An O atom (bonded to 2 In and 2 Zn; 3.83 Å from the defect) at interstitial H (charge -1; as a hydroxyl; nearest metals Zn at 2.4 Å, Ga at 2.4 Å, Zn at 2.4 Å, Zn at 2.7 Å and Ga at 3.1 Å) in amorphous In-Ga-Zn oxide (In:Ga:Zn = 2:1:3) was studied in r2SCAN (remark: such values missed their lab check; a learned potential made the glass; it may ionize in a larger cell; metals trap two of the electrons, and in HSE06 such forms are almost never as stable as charge +1; the sign means little, as η is near 1), where its quadrupole coupling C_Q of ¹⁷O equals 2.60 MHz and its field-gradient asymmetry η equals 0.98.
Within r²SCAN+rVV10, polar o-HfO2 with 12.5% of the cations replaced by Gd and 3.12% of the O sites left vacant as compensation ((111)-oriented film at +2% epitaxial strain, biaxial, one Hf28Gd4O62 special quasirandom structure, uniform switching through the Pbcm phase, oxygen ions passing through the cation planes) (remark: not checked against measurements) is found to have a switching barrier of 191.1 meV per formula unit, an energy of the reversed state relative to the start, with the dopants left in place of 24.5 meV per formula unit, a spontaneous polarization (half the charge switched along c) of 72.4 μC/cm² and a spontaneous polarization (normal to the film) of 41.0 μC/cm².